GGA-PBEsol gives Rb$_{2}$MnI$_{4}$ in I4/mmm, tetragonal (remark: not the ground state) a formation energy of -1.16 eV atom⁻¹.